Computed values

## thallium niobium oxide Tl₃NbO₄ [P6₃]
r2SCAN results
formation energy: -1.71 eV per atom

## ScAl7 [Fm-3m]
PBEsol results
formation energy: -0.19 eV per atom

## MoRbO₃F [P2₁]
r2SCAN results
formation energy: -2.43 eV per atom

## R-niobium(V) oxide [C2/m]
r2SCAN results
formation energy: -2.88 eV per atom
measured: Nb2O5 (phase not stated): formation enthalpy -1940 kJ/mol (298 K)